Simulation summary

phosphosilicate glass with one P to eight Si (modelled as Si32P4O74), reaction Si-O + H2S → Si-SH + H-O of one molecule with one Si-O bond, at one 1.61 Å bond picked as typical, with the attacked Si bonded to 4 O, and the leaving O to 2 Si at an angle of 158° to the bond by PBE0-D3(BJ) on r2SCAN+rVV10 geometries (remark: not checked against measurements; the glass is a bond-switching model) => energy of the pre-reaction complex relative to the gas-phase molecule and the bare glass -0.24 eV
non-crystalline In-Zn oxide of metal composition In:Zn = 1:5, O atom (bonded to 4 Zn at 1.88 to 2.03 Å), defect-free, quenched sample 3 by LAK on r2SCAN geometries (remark: such values missed their lab check; a learned potential made the glass; the sign means little, as η is near 1) => ¹⁷O QCC (C_Q) -1.77 MHz
hydroxylated α-Al2O3(0001) (15.3 bridging OH/nm²), C atom (in a molecule with no bond to the surface; bonded to O and Co; one of 2 alike) of intact adsorbed CoCp(CO)2, coverage 0.73 per nm² by HSE06 ΔSCF on r2SCAN+rVV10 geometries (remark: not checked against measurements; less sure, as electrons probably drifted into a level that the hole pulls down) => core-level C 1s binding-energy shift (relative to C bonded to O and Co in gaseous CoCp(CO)2) -0.72 eV
Mg,Ta-codoped polar orthorhombic Hf0.5Zr0.5O2 (Pca2₁) with 6.25% Mg and 12.5% Ta on the cation sites, stress-free, one quasi-random Hf13Zr13Ta4Mg2O64 cell, single domain, axis 1 the long one and 3 along the polarization as counted from fluorite by HSE06 (remark: not checked against measurements) => piezoelectric coefficient e33 -1.51 C/m2, piezoelectric coefficient e31 -2.62 C/m2, piezoelectric coefficient e32 -1.71 C/m2, piezoelectric coefficient e15 -0.40 C/m2, piezoelectric coefficient e24 0.54 C/m2
Mn4 cluster adsorbed on the bare WC(0001) surface with W termination, lowest flat-lying form by r2SCAN+rVV10 => minimum Mn–Mn distance within the cluster 2.72 Å, d_min(W_surf) 2.68 Å, total Bader charge of the cluster 0.63 e, cluster net spin magnetic moment from Hirshfeld analysis 16.8 Bohr magnetons, E_adh, frozen free-cluster reference (positive = bound) 10.07 eV
o-HfO2(100) on a-SiO2, Si atom (bonded to 4 O at 1.60 to 1.67 Å; 2.3 Å from the defect's centre; 1.7 Å into the amorphous SiO2 from the interface) at interstitial H (charge +1; 1.4 Å into the amorphous SiO2 from the interface) in a stack by HSE06 ΔSCF (remark: atoms' shifts narrowly missed their lab check; one small model of the interface; the frozen core made Si's shifts 12% too large in test molecules) => defect-induced shift in the Si 2p binding energy of the same atom 1.31 eV
isolated slab with 5 metal-atom layers built from bulk P42/nmc HfO2 in the (101) orientation, indexed on a 3.6 × 3.6 × 5.2 Å cell, with 6 H2O taken up on each face per 45 Å² cell by r2SCAN+rVV10 (remark: this method missed its lab check; the bare film is only metastable) => integral adsorption energy per H2O, starting from the uncovered film (negative for exothermic uptake) -1.125 eV
non-crystalline Ga-Zn oxide of metal composition Ga:Zn = 1:1, O atom (bonded to 2 Ga and 2 Zn; 3.14 Å from the defect) at interstitial H (charge -1; as H on metal; nearest metals Zn at 1.7 Å, Zn at 1.7 Å, Ga at 2.6 Å, Ga at 3.0 Å and Zn at 3.4 Å) by LAK on r2SCAN geometries (remark: such values missed their lab check; a learned potential made the glass; the structure isn't a minimum in HSE06; usually not the lowest form at this charge) => ¹⁷O QCC (C_Q) -3.45 MHz
splitting of CH2C(CH2)NCHCHN* into CH2C(CH2)N* and CHCHN* on the NiAl(100) surface with aluminum as the outermost layer by rev-vdW-DF2 (remark: this method missed its lab check) => activation barrier relative to the adsorbed reactant 1.24 eV
Langmuir–Hinshelwood step cyclo[CH(O)CHCHCHCHCH](a) + O(a) → cyclo[CCHCHCH(O)CHCH](a) + OH(a) over Ir(100) by optB88-vdW//rev-vdW-DF2 (remark: not checked against measurements) => reaction energy with each species adsorbed separately -0.01 eV
isolated Hf atom on free-standing monolayer h-BN with a tetravacancy (one N and its 3 neighbours removed) whose 6 rim sites are occupied by O by RPBE on r2SCAN+rVV10 geometries (remark: not checked against measurements; assumes that the spin changes freely) => energy barrier for passing through the monolayer from the landing site 0.62 eV
amorphous indium gallium zinc oxide with an atomic ratio of In:Ga:Zn = 1:3:2, O atom (of a hydroxyl; neighbours Zn at 2.00 Å (which has 4 O), Ga at 2.14 Å (5 O), In at 2.46 Å (6 O); H at 0.970 Å; 0.97 Å from the defect) at interstitial H (charge -1; as a hydroxyl; nearest metals Zn at 2.7 Å, Ga at 2.7 Å, Ga at 2.9 Å, In at 2.9 Å and Ga at 3.2 Å) by LAK ΔSCF on r2SCAN geometries (remark: a learned potential made the glass; metals trap two of the electrons, and in HSE06 such forms are almost never as stable as charge +1; without the cell's charged background, about 0.2 eV higher per unit of positive charge) => ΔEB(O 1s) with respect to the pristine-film O average 1.00 eV
amorphous indium gallium zinc oxide with an atomic ratio of In:Ga:Zn = 5:1:6, O atom (neighbours Ga at 1.86 Å (which has 4 O), Zn at 2.01 Å (4 O), Zn at 2.04 Å (4 O), In at 2.23 Å (4 O); 3.32 Å from the defect) at an O vacancy with one H 3.3 Å away (charge -1; as H on metal; the missing O was bonded to 2 In and 2 Zn; the metals nearest to the vacant site are In at 1.6 Å, Zn at 1.8 Å, Zn at 2.0 Å, Zn at 2.3 Å and Zn at 3.6 Å) by HSE06 ΔSCF on r2SCAN geometries (remark: not checked against measurements; a learned potential made the glass; it may ionize in a larger cell; metals trap two of the electrons, and in HSE06 such forms are almost never as stable as charge +1; without the cell's charged background, about 0.2 eV higher per unit of positive charge) => ΔEB(O 1s) with respect to the pristine-film O average 0.27 eV
polar o-Hf0.5Zr0.5O2 with 12.5% of the cations replaced by Ce, (001) film at 0% biaxial strain, one quasi-random Hf14Zr14Ce4O64 cell, uniform polarization reversal with the polar and spacer layers swapping roles by LDA (remark: the same calculation in r2SCAN+rVV10 missed its lab check; real films switch at far lower fields) => forward intrinsic coercive field (maximum-slope estimate from the switching path) 9.1 MV/cm, intrinsic coercive field from max. dE/dP along the path, backward switching 7.7 MV/cm
dissociation of adsorbed CH3OH to adsorbed CH2OH and H on Rh(111) with 1.9 preadsorbed acetylacetonate ligands per nm², 1.57 nm² cell, acac: acetylacetonate by r2SCAN+rVV10//rev-vdW-DF2 (remark: the same calculation in rev-vdW-DF2 missed its lab check on clean surfaces' barriers; the barrier may be too high, as the path starts above the reactants' lowest state; the slab's lower magnetic state isn't used; the clean surface's cell may differ in width) => change in transition-state energy from the clean surface, with both energies relative to the gas -0.12 eV
wurtzite CdSe, space group P6₃mc (No. 186), doped with Al at 2.78% of the Cd sites (4.9×10^20 cm^-3), periodic array of neutral dopants, at the undoped r2SCAN+rVV10 lattice, no spin-orbit coupling by HSE06 on r2SCAN geometries (remark: this method missed its lab check) => computed energy gap change of the dopant-free host with an equal number of excess electrons in a homogeneous neutralizing background -0.058 eV, upward shift of the absorption onset energy (pristine host, same electron density, uniform neutralising background) 1.222 eV, electron effective mass from the plasma frequency (undoped host in jellium, same n) 0.312 m_e, unscreened ħω_p (undoped host, same electron count, jellium background) 1.47 eV
Ti substituting for Ni at the coincidence interface of Si-terminated NiSi2(111) with O-terminated α-quartz SiO2(0001), one solute atom per 0.88 nm², matched at 7:4 surface cells, rotated by 19.1°, SiO2 strained by 2.4% and 2.4% by PBEsol (remark: the same calculation in r2SCAN missed its lab check; an idealized interface, with no sites tried inside the SiO2; the partner has distorted; the two sides sheared, so it depends on the coverage; the conductor would break within itself first; the bare oxygen-rich face may have a lower form) => Δ(2γ_int) per solute atom in the Rice-Wang model, solute on the NiSi2 fracture surface (negative = embrittling) -1.02 eV
[CuI]3 + NH3 thermal ALD of Cu on an Cu(111) substrate, doses: 10 Pa for 2 s then 100 Pa for 10 s, with 5 s purges by a mean-field microkinetic model on rev-vdW-DF2 (worse than guessing on published processes) (remark: this model missed its lab check; growth may be false or begin too cold, as the functionals may put it too far downhill; by-products leave only because the model's crowding weakens their binding; unlimited, CVD-like growth from an endless supply of gas) => net number of Cu atoms deposited per unit area per cycle at 400 °C 3.0 atoms/nm²
SiO2(101) surface (α-cristobalite) bearing 4.9 OH/nm² as single silanols, reaction O-SbCl2* + Sb(SiMe3)3 → O-SbCl(Sb(SiMe3)2)* + SiMe3Cl (ligand swap with a co-reactant; following O-H* + SbCl3 → O-SbCl2* + HCl; the grafted Sb is bonded to one O of the surface), 1.63 nm² cell by transition-state theory on HSE06-D3(BJ)//r2SCAN+rVV10 (remark: not checked against measurements) => lg(k/s⁻¹), adsorbed state → TS, at 100 °C 0.1, lg(k/s⁻¹), adsorbed state → TS, at 200 °C 2.7, lg(k/s⁻¹), adsorbed state → TS, at 300 °C 4.5, lg(k/s⁻¹), adsorbed state → TS, at 400 °C 5.7
diamond-cubic Ge (Fd-3m), Al on Ge's site next to interstitial F, at the measured lattice, charge 0, C1 but nearly Cs symmetry, atom: the defect's F, with 1 Al and 1 Ge as neighbours by r2SCAN (remark: the cell may be too small) => Einstein frequency along the stiffest axis (all other atoms fixed) 569 1/cm, second-highest vibrational wavenumber from the single-atom partial Hessian (all other atoms frozen) 198 1/cm, Einstein-oscillator wavenumber ν̃_E for one atom vibrating along its axis of smallest force constant in an otherwise rigid lattice 105 1/cm
ZB gallium(III) arsenide, As–Mg defect pair (As_Ga–Mg_Ga), charge +1, atom: As with 4 As at 2.44 to 2.49 Å, part of the defect by r2SCAN ΔSCF (remark: such values missed their lab check; one k-point can split like atoms by about 0.3 eV) => initial-state As 3d binding-energy shift with respect to the pristine crystal 2.41 eV
amorphous indium gallium zinc oxide with an atomic ratio of In:Ga:Zn = 1:3:6, interstitial H (charge 0; as H on metal; nearest metals Zn at 1.8 Å, Zn at 1.8 Å, Ga at 2.4 Å, Ga at 2.7 Å and Zn at 3.0 Å) by HSE06 (remark: not checked against measurements; a learned potential made the glass; the structure isn't a minimum in HSE06) => energy of this form relative to the mean of the charge states either side, positive when it is never stable, counting only the hydride at -1 2.40 eV
MgO(100) surface without adsorbates, recoil ejection of Mg from the surface, kick 25° from the outward normal at a random open azimuth to the Mg atom, which has 5 Mg-O bonds to the surface and lies 0.04 Å below the highest atom, 1.41 nm² cell at 0 K, one trajectory after a recoil of 16.2 eV by r2SCAN molecular dynamics => peak pull-back force F_max(Mg) 4.80 eV/Å, outward z-displacement of Mg at max. force 1.71 Å, θ_exit (from the surface normal, as the Mg comes clear) 58 degrees, E∥ of Mg as it clears the surface 1.38 eV, slab KE as Mg clears the surface 1.41 eV, largest displacement of any substrate atom when the magnesium atom breaks free of the surface 1.61 Å
single Au adatom at a square-microfacet (A-type) step on the Ag(111) surface by transition-state theory on RPBE with r2SCAN+rVV10's prefactor (remark: the same calculation in r2SCAN+rVV10 missed its lab check on barriers; only a scale, as the barrier is under 3 kT) => on-terrace surface-diffusion hopping rate per path at 25 °C 5.7e+10 s⁻¹, on-terrace surface-diffusion hopping rate per path at 100 °C 1e+11 s⁻¹, on-terrace surface-diffusion hopping rate per path at 250 °C 2.1e+11 s⁻¹, on-terrace surface-diffusion hopping rate per path at 400 °C 3e+11 s⁻¹